Calculated properties

Calculations on FeCoPt5 (R3m) with EAM (force field) (remark: without LO-TO splitting) yield a maximum zone-center phonon frequency (no LO-TO splitting) of 245 cm-1.